First-principles data

An Ag_i center in Te33.33O66.67 glass (mean over sites) was studied in HSE06 (remark: this method failed its lab check; a learned potential made the glass; the carrier often lies away from the defect), where its transition level above valence band (+3/+2) equals 1.74 eV, its transition level below conduction band (+3/+2) equals 2.18 eV, its transition level above valence band (+3/+1) equals 1.10 eV and its transition level below conduction band (+3/+1) equals 2.82 eV.